Computed values

When the etch step (*Si)2(*SiH)Si(OCH3) + H2O(g) → (*Si)2Si(OCH3)(OH) + *SiH2 (H2O breaking the Si-Si dimer bond) on Si(100)-(2×1), with one H on each dimer atom (1.18 nm² cell) is calculated with r2SCAN+rVV10, the zero-point energy correction to the barrier relative to the adsorbed reactant is -0.05 eV, the change in zero-point energy from the separated reactants to the transition state is 0.03 eV, the ZPE correction to the reactant adsorption energy is 0.08 eV and the ΔZPE of reaction, from isolated reactants to product is 0.02 eV.